Relaxed structures from a DFT study of Ti substituting for Co at the coincidence interface of Si-terminated CoSi2(111) with Ru(0001)

They can include metastable forms and reference structures, such as a clean host or a free molecule. Learned potentials proposed many of the starting structures, and made any amorphous part.

A periodic cell (Co34Ru52Si70Ti), relaxed in r2SCAN with the first 34 atoms held:
157
Lattice="9.3964 3.255 0 -7.5171 6.51 0 5.6379 -1.085 23.7908" pbc="T T T"
Ru 3.912 2.855 18.976
Ru 2.38 4.944 18.976
Ru 4.955 5.226 18.976
Ru 8.289 0.727 19.127
Ru 1.214 2.445 19.085
Ru 6.659 3.095 19.085
Ru 12.126 3.571 19.127
Ru 7.745 5.472 19.127
Ru 3.374 7.486 19.085
Ru 5.478 0.576 19.239
Ru -0.377 4.727 19.239
Ru 6.146 7.722 19.239
Ru 9.387 3.257 19.702
Si 7.393 1.989 21.032
Si 11.482 2.164 21.032
Si -1.889 5.427 21.043
Si 9.285 5.617 21.032
Si 3.792 1.95 21.06
Si 1.656 5.5 21.06
Si 5.798 5.575 21.06
Co 3.749 4.342 21.362
Co 9.461 1.158 21.522
Co 7.531 4.242 21.522
Co 11.167 4.371 21.522
Co 5.596 1.034 21.928
Co -0.04 4.396 21.928
Co 5.69 7.596 21.928
Si 1.897 3.27 22.482
Si 5.603 3.274 22.482
Si 9.387 3.257 22.494
Si 3.747 6.482 22.482
Si 7.528 0.05 22.628
Si 13.093 3.25 22.628
Si 7.539 6.47 22.628
Si -1.893 5.423 0.116
Si 3.766 2.179 0.163
Si 1.866 5.398 0.163
Si 5.605 5.433 0.164
Si -0.018 2.165 0.359
Si -5.651 5.423 0.36
Si -0.016 8.674 0.359
Co 3.745 4.334 0.947
Co -3.726 4.324 0.962
Co -0.027 4.38 0.962
Co -1.93 7.557 0.964
Co 1.905 1.103 1.069
Co 7.459 4.356 1.069
Co 1.864 7.542 1.066
Si 5.59 3.224 1.769
Si 9.378 3.247 1.801
Si -1.88 3.273 1.796
Si 1.859 3.287 1.756
Si -3.76 6.474 1.801
Si -0.048 6.504 1.793
Si 3.78 6.485 1.753
Si 1.866 1.06 3.346
Si -3.772 4.33 3.289
Si -0.02 4.332 3.286
Si 3.742 4.323 3.265
Si 7.492 4.334 3.347
Si -1.91 7.581 3.29
Si 1.846 7.575 3.343
Co 1.871 3.237 4.034
Co 3.743 6.484 4.029
Co 5.604 3.239 4.054
Co 9.371 3.234 4.077
Co -1.9 3.258 4.085
Co -3.768 6.49 4.094
Co -0.046 6.488 4.08
Si 7.479 2.149 4.816
Si -0.016 2.16 4.793
Si 1.856 5.403 4.794
Si 5.612 5.408 4.826
Si 3.741 8.647 4.803
Si 3.74 2.154 4.852
Si -1.908 5.408 4.885
Si 1.875 3.232 6.323
Si 5.606 3.244 6.346
Si 9.372 3.224 6.35
Si 3.719 6.457 6.319
Si -1.929 3.26 6.367
Si -3.755 6.509 6.383
Si -0.056 6.465 6.361
Co 7.457 2.113 7.107
Co -0.027 2.187 7.07
Co 1.831 5.376 7.075
Co 5.586 5.413 7.132
Co 3.773 8.62 7.081
Co 3.754 2.186 7.178
Co -1.917 5.407 7.231
Si 1.852 1.061 7.79
Si 7.494 4.31 7.786
Si 1.858 7.559 7.805
Si 5.579 1.059 8.009
Si -0.039 4.325 7.952
Si 3.715 4.345 8.005
Si 5.631 7.543 7.995
Si 7.487 2.072 9.343
Si -0.036 2.177 9.298
Si 1.773 5.411 9.291
Si 3.773 8.639 9.291
Si 5.68 5.369 9.383
Si 3.715 2.183 9.46
Si -1.905 5.386 9.503
Co 1.788 0.996 10.01
Co 7.584 4.24 10.012
Co 1.876 7.543 10.07
Co 5.526 1.006 10.443
Co -0.001 4.386 10.421
Co 5.724 7.472 10.446
Ti 3.634 4.542 10.843
Si 3.532 -0.038 10.936
Si 9.382 3.204 10.942
Si 5.933 3.151 10.978
Si 7.634 6.253 10.972
Si 0.032 6.644 10.95
Si 1.55 2.874 11.069
Si 3.659 7.17 11.24
Ru -1.871 5.425 12.26
Ru 1.35 0.959 12.75
Ru 7.86 3.97 12.727
Ru 2 8.145 12.795
Ru 4.112 1.198 12.908
Ru 6.724 1.44 12.869
Ru -0.258 3.227 12.874
Ru 0.859 5.611 12.903
Ru 6.288 6.237 12.927
Ru 4.835 8.434 12.913
Ru 2.532 3.451 13.047
Ru 5.139 3.755 13.037
Ru 3.59 5.868 13.095
Ru 2.737 0.267 14.943
Ru 9.381 3.274 14.894
Ru 7.804 5.519 14.928
Ru 0.703 7.262 14.929
Ru 5.507 0.459 14.96
Ru 1.112 2.449 14.97
Ru 3.929 2.708 15.036
Ru 6.713 3.01 14.955
Ru -0.488 4.777 14.959
Ru 3.431 7.595 14.995
Ru 6.254 7.806 14.99
Ru 2.232 5.015 15.056
Ru 5.096 5.311 15.053
Ru 2.418 3.373 16.975
Ru 5.257 3.669 16.974
Ru 7.993 3.928 17.048
Ru 3.577 5.987 16.979
Ru 4.074 1.122 17.062
Ru 6.792 1.424 17.08
Ru 9.498 1.733 17.06
Ru -0.306 3.173 17.084
Ru 10.649 4.131 17.061
Ru -1.883 5.434 17.13
Ru 0.792 5.678 17.068
Ru 6.383 6.238 17.067
Ru 4.765 8.449 17.09

A periodic cell (Co34Ru52Si70Ti), relaxed in r2SCAN with the first 34 atoms held:
157
Lattice="9.3964 3.255 0 -7.5171 6.51 0 5.6379 -1.085 23.7908" pbc="T T T"
Ru 3.912 2.855 18.976
Ru 2.38 4.944 18.976
Ru 4.955 5.226 18.976
Ru 8.289 0.727 19.127
Ru 1.214 2.445 19.085
Ru 6.659 3.095 19.085
Ru 12.126 3.571 19.127
Ru 7.745 5.472 19.127
Ru 3.374 7.486 19.085
Ru 5.478 0.576 19.239
Ru -0.377 4.727 19.239
Ru 6.146 7.722 19.239
Ru 9.387 3.257 19.702
Si 7.393 1.989 21.032
Si 11.482 2.164 21.032
Si -1.889 5.427 21.043
Si 9.285 5.617 21.032
Si 3.792 1.95 21.06
Si 1.656 5.5 21.06
Si 5.798 5.575 21.06
Co 3.749 4.342 21.362
Co 9.461 1.158 21.522
Co 7.531 4.242 21.522
Co 11.167 4.371 21.522
Co 5.596 1.034 21.928
Co -0.04 4.396 21.928
Co 5.69 7.596 21.928
Si 1.897 3.27 22.482
Si 5.603 3.274 22.482
Si 9.387 3.257 22.494
Si 3.747 6.482 22.482
Si 7.528 0.05 22.628
Si 13.093 3.25 22.628
Si 7.539 6.47 22.628
Si -1.953 5.436 0.114
Si 3.703 2.199 0.165
Si 1.8 5.413 0.167
Si 5.541 5.444 0.164
Si -0.093 2.189 0.359
Si -5.734 5.45 0.365
Si -0.092 8.69 0.354
Co -3.811 4.34 0.955
Co 3.661 4.35 0.957
Co -0.107 4.4 0.966
Co -2.006 7.572 0.958
Co 1.822 1.132 1.072
Co 7.385 4.374 1.065
Co 1.785 7.562 1.07
Si 5.503 3.247 1.747
Si -1.978 3.292 1.789
Si 1.756 3.31 1.786
Si 9.288 3.271 1.799
Si -3.85 6.492 1.774
Si -0.139 6.528 1.791
Si 3.691 6.503 1.752
Si 1.665 1.134 3.349
Si -3.953 4.364 3.283
Si -0.202 4.381 3.293
Si 3.541 4.37 3.28
Si 7.308 4.387 3.338
Si -2.087 7.621 3.279
Si 1.656 7.636 3.348
Co 5.412 3.288 4.018
Co 3.534 6.533 4.037
Co -2.086 3.301 4.078
Co 1.648 3.302 4.087
Co 9.181 3.306 4.077
Co -3.975 6.535 4.053
Co -0.232 6.538 4.075
Si 3.536 2.204 4.784
Si 7.28 2.207 4.785
Si -2.114 5.461 4.846
Si 5.406 5.458 4.8
Si 3.534 8.704 4.796
Si -0.242 2.213 4.875
Si 1.639 5.466 4.851
Si 5.323 3.32 6.306
Si 3.43 6.539 6.334
Si -4.061 6.556 6.339
Si -2.205 3.324 6.364
Si 1.517 3.322 6.382
Si 9.062 3.313 6.351
Si -0.314 6.546 6.359
Co 7.176 2.214 7.047
Co 3.438 2.253 7.065
Co 5.304 5.474 7.09
Co 3.424 8.701 7.078
Co -0.394 2.219 7.217
Co -2.193 5.478 7.161
Co 1.535 5.478 7.175
Si 1.549 1.121 7.758
Si 5.281 1.144 7.866
Si 3.406 4.413 7.924
Si 1.522 7.654 7.894
Si 5.304 7.657 7.869
Si -0.337 4.396 7.999
Si 7.111 4.356 7.966
Si 7.112 2.172 9.245
Si 3.315 2.254 9.265
Si 5.171 5.57 9.309
Si 3.364 8.747 9.315
Si -2.259 5.533 9.434
Si -0.524 2.209 9.492
Si 1.506 5.53 9.459
Co 1.464 1.156 9.979
Co 5.251 1.217 10.203
Co 5.245 7.683 10.181
Co 1.385 7.754 10.239
Co 3.385 4.527 10.318
Co -0.333 4.427 10.402
Ti 6.652 4.108 10.811
Si 3.239 0.105 10.894
Si 1.453 3.179 10.906
Si -0.441 6.569 10.898
Si 7.174 6.7 10.875
Si 3.295 6.823 10.917
Si 9.222 3.344 11.02
Si 4.372 2.85 11.335
Ru 1.424 0.92 12.72
Ru 6.857 1.446 12.823
Ru -1.751 5.367 12.815
Ru 0.921 5.641 12.825
Ru 2.113 8.14 12.811
Ru 4.846 8.376 12.838
Ru 4.176 1.075 12.884
Ru -0.237 3.18 12.874
Ru 2.595 3.473 12.909
Ru 8.025 3.95 12.967
Ru 3.684 5.84 12.965
Ru 6.436 6.126 12.971
Ru 5.382 3.759 13.107
Ru 2.791 0.226 14.928
Ru 1.2 2.452 14.901
Ru -0.4 4.749 14.922
Ru 0.775 7.262 14.902
Ru 3.52 7.545 14.934
Ru 5.596 0.472 14.953
Ru 3.967 2.691 15.008
Ru 6.779 2.955 15.033
Ru 9.49 3.242 14.962
Ru 2.315 5.011 14.964
Ru 7.871 5.523 15.01
Ru 6.273 7.81 14.988
Ru 5.113 5.327 15.062
Ru 4.107 1.116 17.044
Ru 2.45 3.388 16.951
Ru 5.27 3.661 16.976
Ru 10.722 4.157 17.045
Ru 0.845 5.667 17.03
Ru 3.592 5.972 16.971
Ru 6.824 1.4 17.107
Ru 9.554 1.699 17.057
Ru -0.245 3.173 17.083
Ru 8.055 3.911 17.093
Ru -1.85 5.431 17.123
Ru 6.399 6.246 17.07
Ru 4.779 8.437 17.081

A periodic cell (Co34Ru52Si70Ti), relaxed in r2SCAN with the first 34 atoms held:
157
Lattice="9.3964 3.255 0 -7.5171 6.51 0 5.6379 -1.085 23.7908" pbc="T T T"
Ru 3.912 2.855 18.976
Ru 2.38 4.944 18.976
Ru 4.955 5.226 18.976
Ru 8.289 0.727 19.127
Ru 1.214 2.445 19.085
Ru 6.659 3.095 19.085
Ru 12.126 3.571 19.127
Ru 7.745 5.472 19.127
Ru 3.374 7.486 19.085
Ru 5.478 0.576 19.239
Ru -0.377 4.727 19.239
Ru 6.146 7.722 19.239
Ru 9.387 3.257 19.702
Si 7.393 1.989 21.032
Si 11.482 2.164 21.032
Si -1.889 5.427 21.043
Si 9.285 5.617 21.032
Si 3.792 1.95 21.06
Si 1.656 5.5 21.06
Si 5.798 5.575 21.06
Co 3.749 4.342 21.362
Co 9.461 1.158 21.522
Co 7.531 4.242 21.522
Co 11.167 4.371 21.522
Co 5.596 1.034 21.928
Co -0.04 4.396 21.928
Co 5.69 7.596 21.928
Si 1.897 3.27 22.482
Si 5.603 3.274 22.482
Si 9.387 3.257 22.494
Si 3.747 6.482 22.482
Si 7.528 0.05 22.628
Si 13.093 3.25 22.628
Si 7.539 6.47 22.628
Si -1.952 5.392 0.112
Si 3.706 2.15 0.169
Si 1.807 5.369 0.165
Si 5.543 5.395 0.164
Si -0.093 2.122 0.362
Si -5.731 5.39 0.364
Si -0.093 8.629 0.354
Co -3.811 4.283 0.953
Co -0.102 4.342 0.954
Co 3.67 4.293 0.955
Co -2.008 7.511 0.963
Co 1.818 1.066 1.076
Co 7.38 4.306 1.069
Co 1.788 7.504 1.07
Si -1.972 3.227 1.752
Si 1.764 3.245 1.763
Si 5.502 3.172 1.77
Si 9.281 3.194 1.815
Si -3.856 6.421 1.78
Si 3.685 6.434 1.761
Si -0.135 6.459 1.785
Si -3.957 4.232 3.278
Si -0.187 4.246 3.277
Si 3.568 4.237 3.279
Si 7.317 4.211 3.346
Si -2.083 7.484 3.288
Si 1.663 0.976 3.356
Si 1.671 7.486 3.35
Co -2.085 3.137 4.02
Co 5.422 3.128 4.053
Co 9.182 3.126 4.107
Co 1.674 3.154 4.051
Co -3.985 6.387 4.061
Co -0.215 6.399 4.066
Co 3.546 6.394 4.053
Si 3.534 2.045 4.807
Si -0.224 2.057 4.795
Si -2.101 5.298 4.767
Si 1.651 5.306 4.84
Si 5.415 5.297 4.795
Si 7.278 2.038 4.859
Si 3.534 8.54 4.86
Si -2.208 3.095 6.306
Si 1.565 3.095 6.341
Si 5.335 3.089 6.341
Si -4.07 6.335 6.346
Si -0.292 6.351 6.349
Si 9.083 3.043 6.391
Si 3.435 6.326 6.352
Co -2.184 5.257 7.025
Co -0.366 1.992 7.076
Co 3.454 2.002 7.102
Co 5.312 5.255 7.085
Co 7.172 1.975 7.181
Co 1.549 5.251 7.163
Co 3.463 8.455 7.189
Si 1.545 0.908 7.769
Si 5.281 0.877 7.921
Si -0.337 4.145 7.864
Si 7.145 4.136 7.912
Si 3.415 4.154 7.892
Si 5.354 7.392 7.948
Si 1.531 7.412 7.968
Si -2.199 5.213 9.216
Si -0.448 1.933 9.284
Si 3.331 1.953 9.345
Si 5.204 5.162 9.305
Si 1.44 5.193 9.435
Si 7.047 1.929 9.456
Si 3.403 8.422 9.455
Co 1.402 0.904 9.978
Co -0.5 4.101 10.214
Co 3.355 4.117 10.244
Co 5.109 0.645 10.337
Co 6.947 4.072 10.271
Co 1.383 7.43 10.326
Si 3.19 6.317 10.8
Ti 5.609 7.271 10.792
Si 5.097 2.786 10.873
Si 1.399 2.947 10.914
Si 9.059 3.121 10.941
Si -0.415 6.265 10.895
Si 3.062 0.026 11.07
Si 7.721 5.836 11.296
Ru 1.388 0.979 12.705
Ru -1.82 5.484 12.715
Ru 6.869 1.474 12.844
Ru 0.985 5.803 12.843
Ru 4.194 1.26 12.857
Ru -0.12 3.304 12.883
Ru 2.606 3.524 12.879
Ru 5.329 3.781 12.93
Ru 7.982 3.989 12.886
Ru 2.12 8.197 12.87
Ru 3.759 6.007 12.978
Ru 4.83 8.452 12.995
Ru 6.382 6.284 13.08
Ru 5.566 0.509 14.92
Ru 1.211 2.504 14.914
Ru 3.981 2.785 14.942
Ru 9.469 3.308 14.92
Ru -0.419 4.825 14.935
Ru 0.771 7.314 14.921
Ru 2.798 0.319 14.968
Ru 6.739 3.026 14.95
Ru 2.324 5.037 14.958
Ru 7.901 5.559 15.023
Ru 3.496 7.589 14.998
Ru 5.116 5.297 15.057
Ru 6.296 7.867 15.059
Ru 2.466 3.411 16.944
Ru 4.111 1.171 17.038
Ru 5.272 3.669 16.974
Ru 10.701 4.175 17.047
Ru 0.85 5.687 17.031
Ru 3.597 5.979 16.973
Ru 6.819 1.437 17.076
Ru 9.54 1.754 17.078
Ru -0.242 3.209 17.081
Ru 8.031 3.928 17.076
Ru 6.399 6.25 17.07
Ru 4.782 8.472 17.097
Ru -1.841 5.464 17.151

A slab (Co34Ru52Si70Ti), relaxed in r2SCAN with the first 34 atoms held:
157
Lattice="9.3964 3.255 0 -7.5171 6.51 0 0 0 34.78" pbc="T T F"
Ru 3.912 2.855 12.574
Ru 2.38 4.944 12.574
Ru 4.955 5.226 12.574
Ru -1.651 2.217 12.725
Ru 1.214 2.445 12.683
Ru 6.659 3.095 12.683
Ru -4.788 6.826 12.725
Ru 0.772 7.237 12.725
Ru 3.374 7.486 12.683
Ru -3.25 4.467 12.837
Ru -0.377 4.727 12.837
Ru -2.039 7.086 12.837
Ru 9.387 3.257 13.3
Si -0.111 2.362 14.631
Si -5.432 5.419 14.631
Si -1.889 5.427 14.641
Si -0.124 8.499 14.631
Si 3.792 1.951 14.658
Si 1.656 5.5 14.658
Si 5.798 5.575 14.658
Co 3.749 4.342 14.96
Co 1.771 1.116 15.12
Co 7.531 4.242 15.12
Co 1.944 7.668 15.12
Co -3.706 4.341 15.526
Co -0.04 4.396 15.526
Co -1.921 7.544 15.526
Si 1.897 3.27 16.08
Si 5.603 3.274 16.08
Si 9.387 3.257 16.092
Si 3.747 6.482 16.08
Si -1.857 3.215 16.226
Si -3.821 6.505 16.226
Si 0.011 6.56 16.226
Ru 1.298 0.908 6.505
Ru -3.039 2.942 6.517
Ru -0.306 3.17 6.52
Ru 2.449 3.412 6.503
Ru 5.206 3.676 6.503
Ru 7.95 3.931 6.504
Ru -4.631 5.183 6.52
Ru -1.886 5.425 6.523
Ru 0.841 5.671 6.517
Ru 3.6 5.932 6.504
Ru -3.463 7.665 6.517
Ru -0.722 7.922 6.518
Ru 2.006 8.181 6.504
Ru -1.592 2.255 8.539
Ru 1.123 2.482 8.517
Ru 3.912 2.736 8.513
Ru 6.674 2.993 8.517
Ru 9.387 3.256 8.533
Ru 2.28 5.003 8.514
Ru 5.059 5.282 8.514
Ru -4.779 6.754 8.539
Ru 0.709 7.266 8.539
Ru 3.455 7.546 8.518
Ru -3.184 4.534 8.562
Ru -0.466 4.749 8.562
Ru -2.012 6.995 8.561
Ru 2.43 3.393 10.542
Ru 5.231 3.674 10.542
Ru 3.588 5.96 10.542
Ru -3.04 2.961 10.634
Ru 0.824 5.664 10.634
Ru -3.448 7.659 10.634
Ru 1.266 0.893 10.66
Ru -0.296 3.167 10.681
Ru 7.978 3.916 10.661
Ru -4.642 5.178 10.681
Ru -1.888 5.428 10.723
Ru -0.728 7.937 10.682
Ru 2.003 8.217 10.66
Si 3.749 4.344 17.51
Si 1.851 1.097 17.565
Si 7.509 4.318 17.563
Si 1.889 7.607 17.563
Si -3.769 4.337 17.755
Si -0.008 4.347 17.755
Si -1.894 7.596 17.754
Co 1.919 3.247 18.364
Co 5.614 3.305 18.364
Co 9.387 3.253 18.352
Co 3.712 6.475 18.368
Co -1.886 3.21 18.471
Co -3.812 6.529 18.474
Co 0.027 6.538 18.474
Si 0.03 2.155 19.16
Si 3.766 2.193 19.199
Si -5.68 5.398 19.181
Si -1.891 5.425 19.215
Si 1.878 5.401 19.213
Si 5.598 5.43 19.204
Si -0.018 8.721 19.172
Si 1.879 3.26 20.704
Si 5.627 3.263 20.701
Si 3.736 6.504 20.706
Si 1.874 9.758 20.684
Si -1.897 3.253 20.76
Si -3.771 6.507 20.763
Si -0.01 6.505 20.764
Co 0.002 2.162 21.442
Co 3.755 2.177 21.491
Co -5.658 5.409 21.479
Co -1.891 5.42 21.507
Co 1.868 5.425 21.518
Co 5.608 5.427 21.5
Co -0.007 8.684 21.463
Si 1.87 1.078 22.233
Si 7.51 4.342 22.217
Si -3.778 4.335 22.274
Si -0.009 4.321 22.256
Si 3.742 4.336 22.271
Si -1.884 7.597 22.252
Si 1.862 7.599 22.278
Si -0.001 2.153 23.742
Si 3.746 2.163 23.789
Si -5.634 5.41 23.783
Si -1.885 5.416 23.799
Si 1.868 5.449 23.82
Si 5.602 5.419 23.798
Si -0.019 8.686 23.763
Co 1.868 1.066 24.529
Co 7.506 4.346 24.497
Co -3.764 4.325 24.593
Co -0.005 4.306 24.557
Co 3.731 4.323 24.586
Co -1.888 7.596 24.559
Co 1.862 7.656 24.608
Si -1.887 3.249 25.347
Si 5.628 3.252 25.329
Si -3.758 6.496 25.33
Si -0.004 6.507 25.306
Si 3.728 6.506 25.34
Si -0.018 0.056 25.438
Si 1.867 3.224 25.356
Si 7.46 4.36 26.715
Si 1.937 1.041 26.77
Si -0.002 4.312 26.805
Si -1.87 7.591 26.845
Si -3.765 4.303 26.895
Si 3.733 4.292 26.887
Si 1.85 7.718 26.924
Co -3.752 6.491 27.641
Co 0.001 6.457 27.57
Co 3.685 6.48 27.612
Co 1.862 3.116 27.716
Co -1.865 3.156 27.718
Co 5.712 3.278 27.658
Si 1.842 5.354 28.23
Ti -0.054 0.468 28.262
Si 3.871 2.163 28.276
Si -5.591 5.32 28.338
Si -1.864 5.394 28.252
Si 5.526 5.441 28.266
Si -0.079 8.505 28.37
Si -0.002 2.965 28.851

A slab (Co34Ru52Si70Ti), relaxed in r2SCAN with the first 34 atoms held:
157
Lattice="9.3964 3.255 0 -7.5171 6.51 0 0 0 34.78" pbc="T T F"
Ru 3.912 2.855 12.574
Ru 2.38 4.944 12.574
Ru 4.955 5.226 12.574
Ru -1.651 2.217 12.725
Ru 1.214 2.445 12.683
Ru 6.659 3.095 12.683
Ru -4.788 6.826 12.725
Ru 0.772 7.237 12.725
Ru 3.374 7.486 12.683
Ru -3.25 4.467 12.837
Ru -0.377 4.727 12.837
Ru -2.039 7.086 12.837
Ru 9.387 3.257 13.3
Si -0.111 2.362 14.631
Si -5.432 5.419 14.631
Si -1.889 5.427 14.641
Si -0.124 8.499 14.631
Si 3.792 1.951 14.658
Si 1.656 5.5 14.658
Si 5.798 5.575 14.658
Co 3.749 4.342 14.96
Co 1.771 1.116 15.12
Co 7.531 4.242 15.12
Co 1.944 7.668 15.12
Co -3.706 4.341 15.526
Co -0.04 4.396 15.526
Co -1.921 7.544 15.526
Si 1.897 3.27 16.08
Si 5.603 3.274 16.08
Si 9.387 3.257 16.092
Si 3.747 6.482 16.08
Si -1.857 3.215 16.226
Si -3.821 6.505 16.226
Si 0.011 6.56 16.226
Ru 1.298 0.908 6.505
Ru -3.038 2.942 6.517
Ru -0.306 3.17 6.52
Ru 2.449 3.412 6.503
Ru 5.206 3.676 6.503
Ru 7.95 3.931 6.504
Ru -4.63 5.182 6.52
Ru -1.886 5.424 6.523
Ru 0.841 5.671 6.517
Ru 3.6 5.932 6.504
Ru -3.462 7.665 6.517
Ru -0.721 7.922 6.518
Ru 2.006 8.181 6.504
Ru -1.592 2.255 8.539
Ru 1.123 2.482 8.517
Ru 3.912 2.736 8.513
Ru 6.674 2.993 8.517
Ru 9.388 3.256 8.533
Ru 2.28 5.003 8.514
Ru 5.059 5.282 8.514
Ru -4.779 6.754 8.539
Ru 0.709 7.266 8.539
Ru 3.455 7.546 8.517
Ru -3.184 4.533 8.562
Ru -0.466 4.749 8.562
Ru -2.012 6.995 8.561
Ru 2.43 3.393 10.542
Ru 5.231 3.674 10.542
Ru 3.588 5.96 10.542
Ru -3.04 2.961 10.634
Ru 0.824 5.664 10.634
Ru -3.448 7.659 10.634
Ru 1.267 0.893 10.66
Ru -0.296 3.168 10.681
Ru 7.978 3.916 10.661
Ru -4.642 5.178 10.681
Ru -1.888 5.428 10.723
Ru -0.728 7.937 10.682
Ru 2.003 8.217 10.661
Si 3.748 4.342 17.514
Si 1.847 1.096 17.564
Si 7.511 4.317 17.561
Si 1.891 7.61 17.563
Si -3.766 4.334 17.755
Si -0.009 4.345 17.753
Si -1.893 7.599 17.755
Co 1.913 3.242 18.364
Co 5.617 3.307 18.366
Co 9.388 3.255 18.36
Co 3.715 6.476 18.369
Co -1.882 3.205 18.473
Co -3.812 6.528 18.469
Co 0.028 6.54 18.471
Si 0.028 2.153 19.189
Si 3.766 2.194 19.191
Si -5.678 5.398 19.184
Si -1.89 5.423 19.203
Si 1.879 5.397 19.2
Si 5.602 5.433 19.212
Si -0.017 8.721 19.176
Si 1.875 3.249 20.703
Si 5.628 3.272 20.705
Si 3.741 6.507 20.706
Si 1.874 9.762 20.694
Si -1.883 3.244 20.762
Si -3.773 6.505 20.759
Si -0.009 6.508 20.757
Co 0.01 2.152 21.492
Co 3.751 2.173 21.476
Co -5.658 5.415 21.483
Co -1.892 5.415 21.486
Co 1.871 5.413 21.491
Co 5.618 5.437 21.512
Co -0.008 8.69 21.47
Si -0.01 4.326 22.248
Si 7.508 4.34 22.246
Si -1.887 7.595 22.228
Si 1.882 1.074 22.274
Si -3.775 4.345 22.283
Si 3.747 4.334 22.25
Si 1.862 7.589 22.254
Si 0.006 2.143 23.802
Si 3.757 2.173 23.77
Si -5.663 5.419 23.787
Si -1.891 5.419 23.772
Si 1.868 5.417 23.79
Si 5.626 5.455 23.812
Si -0.007 8.676 23.773
Co -0.023 4.327 24.544
Co 7.495 4.327 24.549
Co -1.887 7.583 24.511
Co 1.919 1.066 24.595
Co 3.753 4.339 24.552
Co -3.77 4.391 24.608
Co 1.857 7.585 24.568
Si -0.002 0.001 25.32
Si -1.909 3.239 25.33
Si 1.868 3.247 25.318
Si 5.618 3.241 25.328
Si -0.012 6.49 25.333
Si 3.751 6.521 25.322
Si -3.731 6.53 25.491
Si -1.842 7.594 26.722
Si -0.05 4.322 26.809
Si 7.465 4.269 26.846
Si 3.728 4.353 26.82
Si 1.942 1.085 26.902
Si -3.761 4.404 26.912
Si 1.847 7.587 26.864
Co 0.014 0.007 27.595
Co -1.948 3.148 27.611
Co 1.792 3.304 27.601
Co 3.744 6.506 27.599
Co 5.577 3.129 27.679
Co -0.092 6.514 27.683
Si -0.049 2.162 28.216
Si 5.585 5.323 28.237
Si 1.839 5.454 28.247
Si -5.698 5.392 28.335
Si 0.056 8.704 28.271
Ti -3.492 6.686 28.401
Si 3.599 2.602 28.518
Si -1.618 5.093 28.48
